Calculated properties

crystal & symmetry & functional & shear modulus [GPa] & Young's modulus [GPa] & Poisson ratio & density [g/cm³] & hydrostatic bulk modulus [GPa] & universal anisotropy index \\
\hline
Cd4BeSe5 & I-4 & r²SCAN+rVV10 & 19.5 & 52.6 & 0.35 & 5.54 & 58.4 & 0.92 \\